DFT results

| Crystal | Space group | Functional | Result |
|---|---|---|---|
| Ni5Pt (151) surface | Cmmm | DFT-r2SCAN | work function 4.75 eV |
| La3SbN2 | Pmmn | DFT-r2SCAN | density 6.37 g/cm³; energy above competing phases 13 meV/atom; cohesive energy 5.54 eV/atom |